DFT results

When Mo1 Se1 Te1 (P-6m2) is calculated with LDA (remark: doubtful), the electron effective mass is 0.47 m_0.
We ran rev-vdW-DF2 on WCr3O12 (Pm) and found that its electron effective mass is 1.75 m_0.
When silica (SiO2) (Pna21) (applied [100]–[010] shear of +2.25%) is calculated with PBEsol, the electron effective mass is 0.53 m_0. Experiment gives SiO2 (amorphous) an electron mass of 0.5 m_e (film, tunnelling effective mass, thermally grown thin oxide, Fowler-Nordheim tunnelling).
We ran PBEsol on Al1 Ga1 O3 (P21) (uniaxially strained by +1.5% along [100], zero transverse strain) and found that its electron effective mass is 0.41 m_0.